First-principles data

orthorhombic AuInSn$_2$ (Cmcm)
functional: r2SCAN
V$_{zz}$ at the Au nucleus: 3.22 ×10²¹ V/m²
EFG asymmetry parameter η at the Au site: 0.02
Au quadrupolar coupling magnitude: 42.6 MHz
highest-frequency Au NQR line: 21.3 MHz

orthorhombic CaY$_2$AgAu$_2$Al$_3$ (Amm2)
functional: r2SCAN
V$_{zz}$ at the Au nucleus: 19.0 ×10²¹ V/m²
EFG asymmetry parameter η at the Au site: 0.37
Au quadrupolar coupling magnitude: 251 MHz
highest-frequency Au NQR line: 128 MHz

tetragonal LaIrC (P4$_2$/mmc)
functional: r2SCAN
V$_{zz}$ at the Ir nucleus: -81.7 ×10²¹ V/m²
EFG asymmetry parameter η at the Ir site: 0.05

monoclinic Pd$_8$Au$_2$Ge (C2/m)
functional: r2SCAN
V$_{zz}$ at the Au nucleus: -1.69 ×10²¹ V/m²
EFG asymmetry parameter η at the Au site: 0.18
Au quadrupolar coupling magnitude: 22.4 MHz
highest-frequency Au NQR line: 11.2 MHz

trigonal RbTlHgCl$_6$ (P312)
functional: r2SCAN+rVV10
V$_{zz}$ at the Hg nucleus: 1.05 ×10²¹ V/m²
EFG asymmetry parameter η at the Hg site: 0.00
Hg quadrupolar coupling magnitude: 9.81 MHz
highest-frequency Hg NQR line: 4.91 MHz

orthorhombic Ti$_3$AuO (Cmcm)
functional: r2SCAN
V$_{zz}$ at the Au nucleus: 31.0 ×10²¹ V/m²
EFG asymmetry parameter η at the Au site: 0.24
Au quadrupolar coupling magnitude: 410 MHz
highest-frequency Au NQR line: 207 MHz

orthorhombic LaY$_2$Mg$_3$RhIr$_2$ (Amm2)
functional: r2SCAN
V$_{zz}$ at the Ir nucleus: 15.3 ×10²¹ V/m²
EFG asymmetry parameter η at the Ir site: 0.78
Ir quadrupolar coupling magnitude: 302 MHz
highest-frequency Ir NQR line: 166 MHz

orthorhombic Ca$_3$Pt (Cmcm)
functional: r2SCAN+rVV10
V$_{zz}$ at the Pt nucleus: 10.3 ×10²¹ V/m²
EFG asymmetry parameter η at the Pt site: 0.22